Within GGA-PBEsol, Mo self-diffusion along the Σ5 (210)[001] symmetric tilt grain boundary in bcc Mo (remark: the same calculation in r2SCAN missed its lab check; may depend on the cell's width) is found to have a migration activation energy of Mo monovacancies along [001] of 0.30 eV, a migration activation energy of Mo monovacancies along [1-20] of 1.66 eV, a Mo SIA migration energy along [001] of 0.36 eV and a Mo SIA migration energy along [1-20] of 1.25 eV.

Within RPBE, Mo self-diffusion along the coincidence interface of Mo(110) with Ta-terminated WC-type TaN(0001) (matched at 15:14 surface cells, rotated by 0.4°, TaN strained by 1.4% and -0.7%) (remark: the same calculation in r2SCAN missed its lab check; an idealized interface) is found to have a migration activation energy of Mo monovacancies along [-111] of 1.25 eV and a migration activation energy of Mo monovacancies along [1-12] of 0.98 eV.